{"compound": "AgTi3", "space_group": "Imm2, orthorhombic", "method": "GGA-PBE", "mean distance from Ag to its 12 nearest neighbours [Å]": 2.891}
{"compound": "In2Pd5AgAu2", "space_group": "Pm, monoclinic", "method": "GGA-PBEsol", "mean distance from Ag to its 12 nearest neighbours [Å]": 2.877, "mean distance from Pd to its 12 nearest neighbours [Å]": 2.858}